DFT results

compound	symmetry	case	method	remark	result
orthorhombic ZrNb2C3	#71	neutral zirconium vacancy, 30-atom cell, from the pure elements	r²SCAN	-	formation energy E_f 5.96 eV
trigonal ordered Sn0.6Ge0.4Se2	#164	-	rVV10	-	electronic DOS in a window of about ±0.4 eV centered on the Fermi energy 0.345 states/eV per atom
monoclinic Mn2Co5	#12	-	r²SCAN	-	magnetic moment 2.26 μ_B/atom
MgIrAgIn	F-43m	(110) surface, 9.1 Å film	LDA	-	work function 4.56 eV
tetragonal SrPt2CuGa (100)	#119	4.2 Å film	r²SCAN	-	average nearest-neighbor distance 2.589 Å; film thickness (nucleus to nucleus) 1.994 Å; minimum nearest-neighbour distance 2.459 Å
tetragonal LiYS2 (100)	#141	10.8 Å film	r2SCAN+rVV10	-	IP 5.59 eV
hexagonal Sc3RhGa3Si2	#189	-	PBEsol	-	compression modulus 119 GPa
orthorhombic Rb2LiVS4 (010)	#70	9.8 Å film	LDA	doubtful: it includes the strain energy of another functional's geometry	surface formation energy 0.32 J m-2